First-principles data

- CaEuFe4Si4 [Cmmm]: r²SCAN (remark: doubtful: it relaxed to a cell whose proportions differ from the given one's by over 8%) calculated energy band gap 0.00 eV
- Ba₄TeI₄ [C2/m], (010) surface, film thickness 9.7 Å: BEEF-vdW calculated energy band gap 0.00 eV
- W2ReS6 [Cm], sheet, 2 layers: r2SCAN+D3(BJ) calculated energy band gap 0.00 eV
- CuAg₃Cd₂I₈ [C2]: r2SCANh calculated energy band gap 2.63 eV
- NbAl₄ [Cm]: PBEsol calculated energy band gap 0.00 eV
- MnRhCl₆ [C2]: rev-vdW-DF2 (remark: doubtful: the gap is so narrow that the bands may be crossed or inverted) calculated energy band gap 0.05 eV
- CrIr3 [Pm-3m], (111) surface, 4.4 Å film: HSE06 calculated energy band gap 0.00 eV
- Ta₂Co₃Au₂ [R3̄m]: PBEsol+SOC calculated energy band gap 0.00 eV
- ordered In₀.₇₅Al₀.₂₅Sb [C2/m], (100) surface, film thickness 7.0 Å: HSE06 calculated energy band gap 0.00 eV
- PtPdTe₃Se [P3m1], 2D form, 3 ML: r²SCAN calculated energy band gap 0.00 eV
- Nb3Rh [Fm-3m], (110) surface, 4.5 Å film: PBEsol+DMFT calculated energy band gap 0.00 eV; vs experiment: bulk Nb3Rh (A15, Pm-3n): band gap = 0 eV (a metal, no gap)
- Mg₆Pd₂Cu [P3̄m1]: HSE06 calculated energy band gap 0.00 eV
- BaSnS₃ [Pnma], (010) surface, film thickness 7.9 Å: PBEsol calculated energy band gap 1.15 eV
- BSi₂As [I4̄2d], (110) surface, film thickness 9.0 Å: TASK calculated energy band gap 0.00 eV
- CaPdAs2 [Cmcm], (001) surface, 4.6 Å film: HSE06 calculated energy band gap 0.00 eV
- Y₃Ag₂In [P4/mmm], (101) surface, film thickness 10.3 Å: LDA calculated energy band gap 0.00 eV
- AuBiO₂, (001)-oriented film, ≈12-Å-thick layer with the outermost Bi substituted by Sb, indices in the ordered crystal's lattice basis: r²SCAN calculated energy band gap 1.72 eV
- ordered Mg₀.₂Hg₀.₈S₀.₂Te₀.₈ [I4̄m2]: PBEsol calculated energy band gap 0.00 eV
- Pd2Au4In3, (001) film, about 8 Å thick (on the ordered crystal's own axes), with Ag for the outermost In: r²SCAN calculated energy band gap 0.00 eV
- Pd7InSb2 [I4/mmm], (100) surface, 4.0 Å film: HSE06 calculated energy band gap 0.00 eV
- Sc₄SiPS₂ [I4̄m2], (100) surface, film thickness 5.2 Å: r2SCAN+rVV10 calculated energy band gap 0.00 eV
- Ti₂SbTe₂ [R3̄m], 2D form, 3 ML: HSE06+D3(BJ) calculated energy band gap 0.00 eV
- ordered InGaS₀.₅Te₂.₅ [Cm], (010) surface, film thickness 8.3 Å: optPBE-vdW calculated energy band gap 1.34 eV
- Ca2SnO4 [Pbam], (100) surface, 5.7 Å film: HSE06 calculated energy band gap 2.77 eV; vs experiment: bulk Ca2SnO4 (Pbam): band gap = 5.05 eV
- TaCu₂Co₃Al₃ [Amm2]: revTPSS calculated energy band gap 0.00 eV
- ordered Cd₀.₂₅Zn₀.₇₅Se₀.₁₂₅S₀.₆₂₅Te₀.₂₅ [Cm]: HSE06 calculated energy band gap 1.42 eV
- Nb₃VS₁₂ [P1]: vdW-DF2 calculated energy band gap 0.21 eV
- MgAl2B6, (10-10) film, about 14 Å thick ({11-20} on the underlying hexagonal axes): HSE06 calculated energy band gap 0.00 eV
- LuBiO₄ [P2/c]: HISS calculated energy band gap 2.69 eV
- Zr₅ZnPb₃ [P6₃/mcm]: HSE12s calculated energy band gap 0.00 eV
- FeGeOS [P2₁2₁2₁], (010) surface, film thickness 3.6 Å: LDA (remark: doubtful: the gap is so narrow that the bands may be crossed or inverted) calculated energy band gap 0.09 eV
- Ca₂MgTeS₂ [Immm]: r²SCAN calculated energy band gap 2.10 eV